Task: estimate the PBEsol result for La2Cu2AlGa5 (Amm2).
Answer: E_form -0.55 eV per atom

Task: estimate the r2SCAN result for Be2CuScTe4 (beryllium copper scandium telluride) (Aem2).
Answer: E_form -0.57 eV per atom

Q: What does rev-vdW-DF2 give for S2Te4Ti3 (P3m1)?
A: The E_form is -0.97 eV per atom.

Q: What does PET-MAD-S 1.6 (machine-learned potential) give for the Mg-Sc-Cu-Zn compound MgScCuZn (P-43m)?
A: The E_form is -0.24 eV per atom.

Task: estimate the r²SCAN+D3(BJ) result for ZrTi4O10 (P-3m1).
Answer: E_form -3.17 eV per atom

Task: estimate the r2SCAN result for Ba3PbS4 (barium lead sulfide) (P4/mmm).
Answer: E_form -1.98 eV per atom

Q: What does PBEsol give for MnNiN2 (manganese nickel nitride) (I-42d)?
A: The E_form is -0.23 eV per atom.

Q: What does vdW-DF2 give for ZrW2HfC4 (zirconium tungsten hafnium carbide) (C2/m)?
A: The E_form is -0.45 eV per atom.

Q: What does r2SCAN give for Pb5ZnSe3Te3 (P3m1)?
A: The E_form is -0.53 eV per atom.

Task: estimate the LDA result for ZnScBi (P4/nmm).
Answer: E_form -0.34 eV per atom

Q: What does rev-vdW-DF2 give for HfS8Se2Sn4 (C2/m)?
A: The E_form is -0.68 eV per atom.

Task: estimate the BLYP result for the Ti-Co-Al compound TiCo3Al2 (P4/mmm) (remark: doubtful: it includes the strain energy of another functional's geometry).
Answer: E_form -0.52 eV per atom

Q: What does r²SCAN-L give for BaGe7P10 (P1) (remark: doubtful: it includes the strain energy of another functional's geometry)?
A: The E_form is -0.18 eV per atom.

Q: What does LDA give for the Co-Cu compound Co7Cu (Fm-3m)?
A: The E_form is 0.08 eV per atom.

Task: estimate the HSE06 result for CoPt4Ge3 (I4/mmm) (remark: doubtful: it includes the strain energy of another functional's geometry).
Answer: E_form -0.30 eV per atom

Q: What does vdW-DF-C09 give for Sr2Ni4GeP3 (Amm2) (remark: doubtful: it includes the strain energy of another functional's geometry)?
A: The E_form is -0.79 eV per atom.